First-principles data

tetragonal Sn₂Zn₂Ir₁₂Sc₄Cs (space group I4/mmm, No. 139) was studied in r²SCAN, where its modulus of rigidity (G) equals 56 GPa and its Young's modulus (Y) equals 139 GPa. hexagonal CdOHCl (space group P6₃mc, No. 186) was studied in r2SCAN+rVV10, where its modulus of rigidity (G) equals 19 GPa and its Young's modulus (Y) equals 50 GPa. Within r2SCAN+rVV10, Nb3VO6(SO4)4 (space group P-1) is found to have a modulus of rigidity (G) of 19 GPa and a Young's modulus (Y) of 47 GPa. Within r²SCAN, Zn2SiS4 (space group C2221) is found to have a modulus of rigidity (G) of 21 GPa and a Young's modulus (Y) of 53 GPa. monoclinic ScBi₂YO₈ (space group P2/c, No. 13) was studied in r2SCAN+rVV10, where its modulus of rigidity (G) equals 50 GPa and its Young's modulus (Y) equals 129 GPa. monoclinic K₂N₂O₅ (space group P2₁/m, No. 11) was studied in r²SCAN, where its modulus of rigidity (G) equals 6 GPa and its Young's modulus (Y) equals 16 GPa. orthorhombic MnCoO₄ (space group Pmc2₁, No. 26) was studied in r2SCAN+U+rVV10, where its modulus of rigidity (G) equals 47 GPa and its Young's modulus (Y) equals 117 GPa. Within r²SCAN, half-Heusler RhTiSb (space group F4̄3m, No. 216) is found to have a modulus of rigidity (G) of 62 GPa and a Young's modulus (Y) of 164 GPa.